{"formula": "hydroxyl-covered α-Al₂O₃(1-102) with terminal OH at 4.1/nm² and bridge-bonded OH at 4.1/nm²", "case": "band of the O-H stretch of OH bonded to Al and Hf (the lower in wavenumber of 2 such; one mode per cell) at the reacting site after the step O-H* + HfCl4 → O-HfCl3* + HCl, 1.2 nm² per periodic cell", "xc": "r2SCAN+rVV10", "remark": "the product may have lower forms", "mean bond distance of the stretching bonds [Å]": 0.969, "Cartesian interatomic force constant along the bond [eV/Å²]": 45.8}
{"formula": "OH-terminated α-cristobalite SiO₂(101) with 4.9 single Si-OH groups per nm²", "case": "band of the Si-O stretch of O bonded to Mo and Si (mixed with the Mo-O stretch of O bonded to Mo and Si; one mode per cell) at the reacting site before the step O-MoOCl3* + H2S → O-MoOCl2(SH)* + HCl (earlier: MoOCl4 binds at O-H and loses Cl as HCl), 1.6 nm² per periodic cell", "xc": "DFT-PBEsol", "mean bond distance of the stretching bonds [Å]": 1.668}
{"formula": "monoclinic gallium sesquioxide", "case": "arsenic interstitial, charge state +5, free-carrier scattering neglected, defect concentration 1 × 10²⁰ cm⁻³", "xc": "PBEsol (partly with r2SCAN force constants) + T-matrix and Boltzmann transport", "remark": "the same calculation in r2SCAN missed its lab check on dopants that give free carriers; the defect's scattering is probably a little low; the longest shear waves are probably too slow", "average rate of phonon scattering by defects at 1 THz [ns⁻¹]": 3.6}
{"formula": "amorphous indium zinc oxide with an atomic In:Zn ratio of 2:1", "case": "In atom (bonded to 5 O; 2.43 Å from the defect) at an O vacancy (charge +2; the missing O was bonded to 4 In and 1 Zn; nearest metals Zn at 2.3 Å, In at 2.4 Å, In at 2.4 Å, In at 2.5 Å and In at 2.8 Å)", "xc": "LAK on r2SCAN geometries", "remark": "such values missed their lab check, which had only other elements; a learned potential made the glass; includes a lasting rearrangement of the glass; the sign means little, as η is near 1", "quadrupole coupling constant C_Q of ¹¹⁵In [MHz]": -292}
{"formula": "adsorbate-free Si₀.₅Ge₀.₅(001)-2×1", "case": "band of the Si-Si stretch of SiH2 bonded to two Si (mixed with the Si-Si stretch of SiH3 bonded to Si; one mode per cell) at the reacting site after the step Si2H6(g) → Si2H5* + H* (at the two atoms of one dimer (bare Si and bare Si)), 2.5 nm² per periodic cell", "xc": "DFT-PBEsol", "remark": "not checked against measurements; the product may have lower forms", "out-of-plane IR intensity per cell [km/mol]": 0.3}
{"formula": "Hf(MeCp)2Me(OMe) adsorbed on bare Ru(0001)", "case": "associative (non-dissociative) adsorption at 0.63 nm⁻²", "xc": "r2SCAN+rVV10", "remark": "partly dissociated, with a bond stretched by over 18%; at best metastable, as a reacted form is lower in r2SCAN+rVV10", "net Bader charge of the adsorbate [e]": -0.05}
{"formula": "amorphous InGaZnO_x (In/Ga/Zn molar ratio 3/1/1)", "case": "O atom (neighbours In at 2.01 Å (which has 5 O), In at 2.05 Å (5 O), In at 2.09 Å (5 O); 2.54 Å from the defect) at an O vacancy with one H 2.9 Å away (charge -1; as H on metal; the missing O was bonded to 2 In, 1 Ga and 1 Zn; the metals nearest to the vacant site are In at 1.4 Å, Ga at 1.7 Å, In at 2.5 Å, Zn at 2.5 Å and In at 3.6 Å)", "xc": "LAK on r2SCAN geometries", "remark": "such values missed their lab check; a learned potential made the glass; metals trap two of the electrons, and in HSE06 such forms are almost never as stable as charge +1", "NQCC C_Q for ¹⁷O [MHz]": 4.33, "quadrupole asymmetry parameter η": 0.59}
{"formula": "the transition state of the gas-phase protolysis NbF4I + HI → NbF3I2 + HF", "case": "singlet path", "xc": "ωB97X-D3(BJ)", "forming H–F bond length [Å]": 1.25, "MBO(H···F) for the bond being formed": 0.33}
{"formula": "Ni on Si's site near the interface of pseudomorphic Si0.75Ge0.25 on Si(001)", "case": "1.9 Å into Si from interface 1, 4-fold Si-coordinated site", "xc": "hybrid DFT (HSE06)", "remark": "one site in one model", "integrated spin density in charge state +2 [μ_B]": 0.00, "shortest bond length of the Ni atom, to Si, charge state +2 [Å]": 2.278, "atomic charge of Ni in the intrinsic atomic orbital basis, charge state +2 [e]": 0.34}
{"formula": "Mo_Si substitutional defect at the (011) twin boundary of MnP-type NiSi", "case": "number of solute atoms per unit GB area = 3.01 nm⁻²", "xc": "PBEsol + Landauer transport", "remark": "the same calculation in r2SCAN missed its lab check on pure metals' clean boundaries; the solute hardly binds there; the solute's site lies off the boundary plane; the solute changed the boundary's structure; may not be converged", "excess specific resistance relative to the clean boundary [fΩ m²]": 0.6, "specific resistance [fΩ m²]": 2.38, "average electron reflection coefficient [%]": 57.6, "specific Landauer conductance (per unit area) [×10¹⁵ S/m²]": 0.2420}
{"formula": "germanium", "sg": "Fd-3m", "case": "Ti_Ge at the perfect screw dislocation, Burgers vector 1/2⟨110⟩, line along ⟨110⟩, core structure: glide set, reconstructed with a double period, one defect per 16.1 Å of line", "xc": "HSE06 on r2SCAN geometries", "remark": "not checked against measurements; an electronic state is unsure", "most stable charge state at the dislocation core with the Fermi level 48% of the way up the gap [e]": -1, "ground-state charge of the defect in bulk material away from the dislocation, Fermi level 48% of the gap above the valence band edge [e]": 0.00, "0/-1 charge-state transition energy in the bulk crystal, away from the dislocation, referenced to the bulk valence band edge [eV]": 0.38}
{"formula": "thermal atomic layer deposition of TiSi₂ from TiBr₄ followed by SiH₃Cl on the Si/Ti-terminated (131) surface of C54-TiSi₂ (indexed with a < b < c)", "case": "doses: 10 Pa for 2 s then 100 Pa for 10 s, with 5 s purges", "xc": "a mean-field microkinetic model on optB88-vdW//rev-vdW-DF2 (worse than guessing on published processes)", "remark": "this model missed its lab check; saturation is unsure, as dense layers rebuild the surface; no growth of TiSi2; that may be false, as this functional puts deposition too far uphill", "net Si gain per ALD cycle at a substrate temperature of 100 °C [atoms/nm²]": 0.00, "net Ti gain per ALD cycle at a substrate temperature of 100 °C [atoms/nm²]": 0.00, "net Si gain per ALD cycle at a substrate temperature of 200 °C [atoms/nm²]": 0.00, "net Ti gain per ALD cycle at a substrate temperature of 200 °C [atoms/nm²]": 0.00, "net Si gain per ALD cycle at a substrate temperature of 300 °C [atoms/nm²]": 0.00, "net Ti gain per ALD cycle at a substrate temperature of 300 °C [atoms/nm²]": 0.00}
{"formula": "interstitial hydrogen in amorphous indium–gallium–tin–zinc oxide, In:Ga:Sn:Zn = 2:1:1:2", "case": "structure 5, 145 atoms per cell", "xc": "HSE06 + transition-state theory with r2SCAN prefactors", "remark": "a learned potential made the glass; the activation energy is too high, to judge by measurements on In-Ga-Zn oxides", "Ea(D) of the defect (q = +1, 100–400 °C) [eV]": 1.30, "lg(D0 / cm² s⁻¹), charge state +1, Arrhenius fit over 100–400 °C": -0.9}
{"formula": "Ge solute at the Σ9(114)[1-10] STGB in fcc Rh", "case": "1 solute atom per 1.23 nm²", "xc": "DFT (r2SCAN)", "remark": "only its sign was checked against measurements; the host has moments that may be an artifact; the fracture surfaces are metastable", "change in Griffith work of interfacial separation per solute atom (Rice-Wang, negative if embrittling), solute at the energetically preferred site on either fracture surface [eV]": -1.09, "ΔW_sep (solute at its lowest-energy fracture-surface site) [J/m²]": -0.14}
{"formula": "amorphous InGaZnO_x (In/Ga/Zn molar ratio 2/1/2)", "case": "Ga atom (bonded to 5 O at 1.88 to 2.05 Å), pristine structure from quench run 6", "xc": "r2SCAN with semicore states", "remark": "such values missed their lab check; a learned potential made the glass", "NQCC C_Q for Ga-71 [MHz]": -14.7}
{"formula": "gas-phase protolysis Hf(N(CH3)2)3Cp + N2H4 → Hf(N(CH3)2)3(NH2NH) + CpH", "xc": "ωB97M-V//ωB97X-D3(BJ)", "κ_Eckart (highest TS, 100 °C)": 2.3, "κ_Eckart (highest TS, 200 °C)": 1.6, "κ_Eckart (highest TS, 300 °C)": 1.4, "κ_Eckart (highest TS, 400 °C)": 1.3}
{"formula": "SiO2 on Si(001)", "case": "O atom (bonded to 2 Si at 1.62 to 1.64 Å with an angle of 167°; 3.8 Å from the defect's centre; 1.1 Å into the amorphous SiO2 from the interface) at a Si dangling bond (backed by three Si, a model of the Pb1 centre) with added Br (charge 0; at the interface) in a stack", "xc": "PBEsol ΔSCF on HSE06 geometries", "remark": "atoms' shifts narrowly missed their lab check; one small model of the interface", "O 1s chemical shift relative to the same atom in the absence of the defect [eV]": -0.13, "initial-state component of the O 1s CLS vs. the same atom in the defect-free cell [eV]": -0.09, "final-state relaxation contribution to the O 1s BE shift vs. the same atom with no defect [eV]": -0.04}
{"formula": "substrate-free HfO₂ film 5 cation layers thick, cut parallel to the (010) plane of the monoclinic P21/c crystal", "case": "zero adsorbate coverage", "xc": "r2SCAN+rVV10", "remark": "not checked against measurements", "effective coordination number in cation layer 1 from the surface, averaged over both faces": 5.3, "effective coordination number in cation layer 2 from the surface, averaged over both faces": 6.5, "effective coordination number in cation layer 3 from the surface, averaged over both faces": 6.6}
{"formula": "4H-carborundum", "case": "silicon antisite on the carbon site next to carbon-site fluorine, 4H polytype, charge 0, spin 1/2, on the quasi-cubic site of C and the quasi-cubic site of C, about C1 symmetry, nucleus: Si with 2 C at 1.88 to 1.91 Å and 2 Si at 2.21 to 2.45 Å, 3.21 Å from the atom with the most spin", "xc": "hybrid DFT (HSE06)", "Voronoi spin population of the atom [electrons]": 0.063, "integrated s spin density inside the atomic PAW sphere [electrons]": 0.007, "integrated p spin density inside the atomic PAW sphere [electrons]": 0.003, "d contribution to the site's PAW-sphere spin magnetisation [electrons]": 0.014}
{"formula": "gaseous HfCl3(OH)", "case": "name: trichloro(hydroxo)hafnium", "xc": "G0W0@ωB97X-D3(BJ)//ωB97X-D3(BJ)", "remark": "not checked against measurements", "EB of occupied level 7 (numbered from the HOMO, degenerate levels grouped) [eV]": 13.8, "EB of occupied level 8 (numbered from the HOMO, degenerate levels grouped) [eV]": 18.3, "EB of occupied level 9 (numbered from the HOMO, degenerate levels grouped) [eV]": 24.7, "EB of occupied level 10 (numbered from the HOMO, degenerate levels grouped) [eV]": 31.4}
{"formula": "amorphous gallium zinc oxide with an atomic Ga:Zn ratio of 2:1", "case": "O atom (bonded to 2 Ga and 2 Zn; 2.87 Å from the defect) at an O vacancy (charge +2; the missing O was bonded to 3 Ga; nearest metals Ga at 2.3 Å, Ga at 2.4 Å, Ga at 2.7 Å, Zn at 2.9 Å and Ga at 3.1 Å)", "xc": "DFT (r2SCAN)", "remark": "such values missed their lab check; a learned potential made the glass; includes a lasting rearrangement of the glass", "NQCC C_Q for ¹⁷O [MHz]": 2.74, "quadrupole asymmetry parameter η": 0.05}
{"formula": "carbon", "sg": "Fd-3m", "case": "substitutional Al on the C site at the 90° Shockley partial dislocation, Burgers vector 1/6⟨112⟩, line along ⟨110⟩, glide plane (111), core structure: glide set, with the double-period reconstruction, one defect per 10.1 Å of line", "xc": "DFT (r2SCAN)", "remark": "this method missed its lab check in Si", "dislocation binding energy of the defect with charge -1, positive if attractive [eV]": 3.46, "dislocation binding energy of the defect with charge 0, positive if attractive [eV]": 3.53}
{"formula": "F-Si(100) surface (2×1, 1 F on each dimer atom)", "case": "etch step Cl2(g) → Cl (on a further Si and a further Si) + Cl (on the site's own Si), with the surface's Si-Si parted (the first reaction of Cl2 near the Si-Si back bond of (*Si)2SiF2; once the site has reacted with 1 F2), A_cell = 1.18 nm²", "xc": "r2SCAN+rVV10", "change in surface-normal dipole per cell at the TS vs. the pre-reaction surface (outward positive) [e Å]": -0.13, "dipole change Δμ per cell along the outward surface normal (adsorbed-product state minus starting surface) [e Å]": -0.08}
{"formula": "amorphous In-Ga oxide (In:Ga = 3:1)", "case": "In atom (bonded to 6 O; 3.62 Å from the defect) at an O vacancy with one H 3.6 Å away (charge -1; as H on metal; the missing O was bonded to 3 In and 1 Ga; the metals nearest to the vacant site are Ga at 1.3 Å, In at 1.7 Å, In at 2.6 Å, In at 2.6 Å and In at 3.7 Å)", "xc": "DFT (r2SCAN)", "remark": "not checked against measurements; a learned potential made the glass; metals trap two of the electrons, and in HSE06 such forms are almost never as stable as charge +1; without the cell's charged background, about 0.2 eV higher per unit of positive charge; with the core hole its sign may differ", "In 1s binding energy shift in the initial-state approximation, relative to the In mean in the pristine film [eV]": -0.17, "ΔEB(In 1s, initial state) with respect to the same site in the defect-free cell [eV]": 0.01}
{"formula": "SiI₂CH₂CHCH₂* dissociation into CH₂CHCH₂* and SiI₂* on the Co/Si-terminated CoSi₂(110) surface", "xc": "harmonic transition-state theory on optB88-vdW//rev-vdW-DF2", "remark": "the same calculation in rev-vdW-DF2 missed its lab check on barriers; an adsorbate has partly split; no saddle, and the path may rise further", "common logarithm of the rate constant of the back reaction in s⁻¹ per site, at 300 °C and unit coverages": 8.7}
{"formula": "an extra Co atom in amorphous SiO2 with one OH group to six Si", "case": "mean over cells' lowest sites", "xc": "HSE06 on r2SCAN geometries", "remark": "not checked against measurements; the glass is a bond-switching model", "E(2+/+) - E_VBM [eV]": 3.40, "E(+/0) - E_VBM [eV]": 4.08, "acceptor ionization energy (0/-) [eV]": 6.00}
{"formula": "GaN(10-10) surface with one NH₂ on every surface Ga atom and one H on every surface N atom", "case": "etch step *Ga + *NH + HF(g) + NH3(g) → *Ga-F + *NH-H + NH3(g) (HF splitting its H-F bond over Ga and NH, with NH3 as the proton's relay), A_cell = 0.99 nm²", "xc": "r2SCAN+rVV10", "highest occupied orbital energy of the initial slab on the absolute vacuum scale [eV]": -5.09, "lowest unoccupied orbital energy of the initial slab on the absolute vacuum scale [eV]": -2.53}
{"formula": "N on O's site near the interface of amorphous Al2O3 on amorphous InGaZnO4", "case": "1.4 Å into the amorphous Al2O3 from interface 2, at a site bonded to 3 Al", "xc": "DFT (r2SCAN)", "remark": "one site in one model; the same calculation in HSE06 missed its lab check", "U_eff = E(q+1) + E(q−1) − 2E(q) at q = 0 [eV]": 1.56}
{"formula": "intermetallic Cu₃Sn", "sg": "Pmmn", "case": "Strukturbericht D0_a, b < c < a setting, shearing along [010] on (001), other stresses held at zero", "xc": "DFT (r2SCAN)", "remark": "not checked against measurements", "engineering shear strain at peak shear stress [%]": 12.8}
{"formula": "reaction Hf(CH3O)(MeCp)2(CH3)* → Hf(CH3O)(MeCp)2* + CH3* on Si-terminated HfSi(210) (axes b < c < a)", "xc": "harmonic transition-state theory on optB88-vdW//rev-vdW-DF2", "remark": "the same calculation in rev-vdW-DF2 missed its lab check on barriers", "log10 of the rate constant of the forward reaction in s⁻¹ at 200 °C": 6.5, "log10 of the rate constant of the forward reaction in s⁻¹ at 300 °C": 7.6, "log10 of the rate constant of the forward reaction in s⁻¹ at 400 °C": 8.5, "common logarithm of the rate constant of the back reaction in s⁻¹ per site, at 300 °C and unit coverages": 5.4, "log10 of the reactive sticking coefficient at 300 °C": 0.0}
{"formula": "disilicon dinitride oxide", "case": "nitrogen recoil atom, sinoite structure, c < b < a, PKA bonded to 3 Si, 200-atom supercell, 0 K, recoil along [-0.17 1 -0.64], 54° from the direction to a bonded neighbor, impact parameter 1.4 Å with the Si atom 1.0 Å ahead, single trajectory, PKA energy 17.2 eV", "xc": "PBEsol on r2SCAN geometries", "remark": "not checked against measurements", "maximum potential energy along the trajectory relative to the perfect crystal [eV]": 13.64}
{"formula": "boron nitride", "sg": "F-43m", "case": "boron-site zinc, charge +1, spin 1, about C3v symmetry, nucleus: Zn with 4 N at 1.79 to 1.83 Å, part of the defect, 1.83 Å from the atom with the most spin", "xc": "DD-PBE0 on HSE06 geometries", "eQV_zz/h (⁶⁷Zn) [MHz]": -45.4, "Voronoi spin population of the atom [electrons]": 0.142}